Cs2Li4PSb (space group Pmm2) | HSEsol+SOC | V/N: 27.4 Å^3/atom